First-principles data

crystal & case & theory & remark & result \\
\hline
the reaction CH2CHC* → CHCHC* + H* on Al-terminated Ni2Al3(10-11) & - & rev-vdW-DF2 & this method missed its lab check & activation barrier from the adsorbed reactant 1.07 eV \\
decomposition of surface-bound Si$_2$Cl$_6$ to surface-bound SiCl$_2$SiCl$_3$ and Cl on Si-terminated PtSi(011) (b < a < c) bearing an Pt precoverage of 17.7 per nm² & 1.58 nm² cell & RPBE//rev-vdW-DF2 & the reactant is unbound in this method, so this means little & activation barrier from the adsorbed reactant 0.35 eV \\
reaction Ru(acac)2(CO)2* → Ru(acac)2(CO)* + CO* on Ru(0001) precovered with 4.4 C2H5 per nm² & 1.59 nm² cell, acac: acetylacetonate & r2SCAN+rVV10//rev-vdW-DF2 & the same calculation in rev-vdW-DF2 missed its lab check on clean surfaces' barriers; the layer rearranges into a higher form than its reference, and a lower one may exist; the search may have missed a lower arrangement of the layer & activation barrier from the adsorbed reactant 0.41 eV; energy of the transition state less that on the clean surface, both relative to the gas 1.79 eV \\
*CH$_3$C(CH$_3$)CH$_3$ → *CH$_3$C(CH$_2$)CH$_3$ + *H on the Al/Ru-terminated RuAl(110) facet & - & RPBE//rev-vdW-DF2 & - & activation barrier from the adsorbed reactant 0.02 eV \\
CCHCHC* decomposition to CHCHC* + C* on Si-terminated MoSi$_2$ (10-11) of the hexagonal polymorph & - & optB88-vdW//rev-vdW-DF2 & the same calculation in rev-vdW-DF2 missed its lab check & activation barrier from the adsorbed reactant 1.51 eV \\
dissociation step *CHCHC → *CHC + *CH on the (0001) facet of Ti$_5$Si$_3$ terminated by both Si and Ti & - & RPBE//rev-vdW-DF2 & the program warned about an electronic state & activation barrier from the adsorbed reactant 1.34 eV \\
dissociation of adsorbed CH$_3$CH(CH$_3$)OH into adsorbed CH$_3$CH(CH$_3$)O and H on Mo(110) with 1.7 preadsorbed ethylbenzene molecules per nm² & 1.75 nm² cell, PhEt: ethylbenzene & optB88-vdW//rev-vdW-DF2 & the same calculation in rev-vdW-DF2 missed its lab check on clean surfaces' barriers; the search may have missed a lower arrangement of the layer & activation barrier from the adsorbed reactant 0.29 eV \\
the reaction SiH4* → SiH3* + H* on Ir(211) precovered with 1.6 hfac per nm² & 1.82 nm² cell, hfac: hexafluoroacetylacetonate & r2SCAN+rVV10//rev-vdW-DF2 & the same calculation in rev-vdW-DF2 missed its lab check on clean surfaces' barriers; it may split as it lands; the saddle is mainly another motion than the bond's breaking; a reactant or product has no intact minimum & activation barrier from the adsorbed reactant 0.07 eV \\
*SiFI → *SiF + *I on the Co/Si-terminated CoSi$_2$(110) facet & - & RPBE//rev-vdW-DF2 & - & activation barrier from the adsorbed reactant 0.16 eV \\
the reaction AlCpCl* → AlCl* + (Cp)* on Al/Cu-terminated η2-CuAl(001) (axes b < c < a) & - & r2SCAN+rVV10//rev-vdW-DF2 & the same calculation in rev-vdW-DF2 missed its lab check & activation barrier from the adsorbed reactant 0.45 eV \\
the reaction SiHF2* → SiHF* + F* on Si-terminated HfSi(210) (axes b < c < a) & - & rev-vdW-DF2 & this method missed its lab check & activation barrier from the adsorbed reactant 0.24 eV \\
the reaction AlH2(N(CH3)2)* → AlH(N(CH3)2)* + H* on Al/Cu-terminated θ-CuAl2(101) & - & RPBE//rev-vdW-DF2 & - & activation barrier from the adsorbed reactant 0.36 eV; energy of the transition state relative to the gas-phase reactant -0.69 eV \\
elementary step *N$_2$H$_4$ → 2 *NH$_2$ on Rh(211) in the presence of 2.8 preadsorbed CH$_2$CHCH$_2$ species per nm² & 1.07 nm² cell & optB88-vdW//rev-vdW-DF2 & the same calculation in rev-vdW-DF2 missed its lab check on clean surfaces' barriers & activation barrier from the adsorbed reactant 0.41 eV; reverse activation barrier from the separately adsorbed products 2.09 eV; energy of the transition state less that on the clean surface, both relative to the gas 0.56 eV \\
reaction Hf(NH2)Cp2Cl* → Hf(HCl)Cp2(NH)* on Hf/N-terminated HfN(100) & - & optB88-vdW//rev-vdW-DF2 & the same calculation in rev-vdW-DF2 missed its lab check; the barrier may be far too high, as the path may not begin at the reactant's lowest pose; the path's real top is probably higher; probably too high; only an estimate, as no saddle converged; a reactant or product has no intact minimum & activation barrier from the adsorbed reactant 4.09 eV \\
elementary step Pt(CH$_2$CHCH$_2$)$_2$* + * → Pt(CH$_2$CHCH$_2$)(CH$_2$CCH$_2$)* + H* on Pt(111) & - & RPBE//rev-vdW-DF2 & - & activation barrier from the adsorbed reactant 0.79 eV; energy of the transition state relative to the gas-phase reactant -0.41 eV \\
reaction Al(N(CH3)2)3* → Al(N(CH3)2)2* + N(CH3)2* on Al/Ni-terminated NiAl(110) precovered with 4.3 N(CH3)2 per nm² & 1.64 nm² cell & r2SCAN+rVV10//rev-vdW-DF2 & the same calculation in rev-vdW-DF2 missed its lab check on clean surfaces' barriers; the barrier may be far too high, as the path may not begin at the reactant's lowest pose; the saddle has no imaginary mode on a rigid slab; the layer rearranges into a higher form than its reference, and a lower one may exist; the search may have missed a lower arrangement of the layer & activation barrier from the adsorbed reactant 2.20 eV; energy of the transition state relative to the gas-phase reactant 1.49 eV \\
CH$_2$NH–H bond-breaking step CH$_3$NH* → CH$_2$NH* + H* on Al-terminated D023-ZrAl$_3$(110) & - & r2SCAN+rVV10//rev-vdW-DF2 & the same calculation in rev-vdW-DF2 missed its lab check & activation barrier from the adsorbed reactant 2.24 eV \\
the reaction Ti(CH3)Cl3* → TiCl3* + CH3* on Al-terminated γ-TiAl(110) precovered with 3.7 CH3CH(CH2)CH3 per nm² & 1.37 nm² cell & r2SCAN+rVV10//rev-vdW-DF2 & the same calculation in rev-vdW-DF2 missed its lab check on clean surfaces' barriers; the layer rearranges into a higher form than its reference, and a lower one may exist; the saddle has no imaginary mode on a rigid slab; may include a further rebuilding of the surface; the slab's lower magnetic state isn't used & activation barrier from the adsorbed reactant 0.73 eV \\
reaction Ni(CH$_2$CHCH$_2$)$_2$* → Ni(CH$_2$CHCH$_2$)(CH$_2$CCH$_2$)* + H* on Si-terminated NiSi$_2$(111) precovered with 7.8 H per nm² & 1.15 nm² cell & r2SCAN+rVV10//rev-vdW-DF2 & the same calculation in rev-vdW-DF2 missed its lab check on clean surfaces' barriers; the layer rearranges into a higher form than its reference, and a lower one may exist; the barrier may be too low, as DFT didn't follow the whole path & activation barrier from the adsorbed reactant 1.52 eV; energy of the transition state relative to the gas-phase reactant -0.03 eV; energy of the transition state less that on the clean surface, both relative to the gas 1.64 eV \\